formula & space group & system & method & remark & result \\
\hline
CaSc4Zn5 & P4/mmm & - & LDA & doubtful: it includes the strain energy of another functional's geometry & formation energy -0.35 eV/atom \\
Mo2N3 & Cm & (010) surface, 12.8 Å film & HSE06 & doubtful: the gap is so narrow that the bands may be crossed or inverted & calculated direct gap E$_{g}$,dir 0.414 eV \\
LaIrSn3 & I4mm & - & HSE06 & doubtful: it includes the strain energy of another functional's geometry & formation energy -0.68 eV/atom \\
SrRu2IrGa4 & R-3m & neutral Ir vacancy, 32-atom cell & rev-vdW-DF2 & - & average DOS within approximately ±0.4 eV of the Fermi level 0.541 states/eV per atom \\
monoclinic RuRh$_{2}$Pt$_{6}$ & C2/m & - & r2SCAN-L & - & volume per atom 15.1 Å³ per atom \\
orthorhombic Pd$_{3}$Ag$_{2}$Sn & Cmmm & (010) slab, t$_{film}$ = 18.4 Å & PET-OMat-S (machine-learned potential) & - & surface formation energy 1.10 J m⁻² \\
tetragonal Hf$_{5}$MoRu$_{4}$ & P4/mmm & (110) slab, t$_{film}$ = 6.8 Å & r2SCAN & doubtful & average DOS within approximately ±0.2 eV of the Fermi level 0.942 states/eV per atom \\
rhombohedral CuHfNS & R-3m & (11-20) slab, t$_{film}$ = 5.4 Å & PBEsol & - & surface formation energy 1.32 J m⁻² \\
orthorhombic Ga$_{5}$Al$_{2}$As$_{7}$ & Imm2 & neutral vacant Ga site (site 1 of 3), 28-atom supercell & HISS & - & calculated energy of the lowest unoccupied state relative to the highest occupied state 0.000 eV \\
trigonal TaV$_{3}$Ga$_{2}$C$_{2}$ & P3m1 & (11-20) slab, t$_{film}$ = 4.4 Å & r2SCAN+D3(BJ)-ATM & doubtful: it includes the strain energy of another functional's geometry & surface formation energy 2.82 J m⁻² \\
Hf4TaSe10 & P-3m1 & neutral F interstitial, 45-atom cell & rVV10 & - & average DOS within approximately ±0.4 eV of the Fermi level 0.256 states/eV per atom \\
monoclinic SiO$_{2}$ & C2/c & Re incorporated on the Si sublattice (site 1 of 2), on 1 of 18 sublattice sites & LDA & doubtful: it includes the strain energy of another functional's geometry & substitution energy E$_{sub}$ 8.35 eV \\
monoclinic ordered Hf$_{0.5}$Zr$_{0.5}$Ga & C2 & neutral vacant Ga site (next to 2 Ga, 5 Hf and 2 Zr), 32-atom supercell & LDA & - & average DOS within approximately ±0.4 eV of the Fermi level 0.687 states/eV per atom \\
tetragonal NbIrNiZn & I-4m2 & - & r2SCAN & - & a 3.901 angstrom; c-axis lattice parameter 7.313 angstrom \\
monoclinic Cd$_{3}$Zn$_{3}$S$_{4}$Se$_{2}$ & C2 & (100) slab, t$_{film}$ = 12.1 Å & Stillinger-Weber (force field) & - & surface formation energy 0.93 J m⁻² \\
tetragonal V$_{4}$Fe$_{5}$Al & P4/mmm & (110) slab, t$_{film}$ = 8.0 Å & r2SCAN & doubtful & mean distance to the closest neighbouring atom 2.459 angstrom; slab thickness between the outermost nuclei 6.673 angstrom; min. internuclear distance 2.414 angstrom \\